Computed values

We ran a collision-limit estimate on CCSD(T)//PBE0-D3(BJ) on the gas-phase reaction SiH2Et2 → SiHEt2 + H (remark: not checked against measurements) and found that its log10 of the upper limit to the high-pressure-limit rate constant (s⁻¹) at 200 °C is -25.9, its log10 of the upper limit to the high-pressure-limit rate constant (s⁻¹) at 300 °C is -18.4 and its log10 of the upper limit to the high-pressure-limit rate constant (s⁻¹) at 400 °C is -13.1.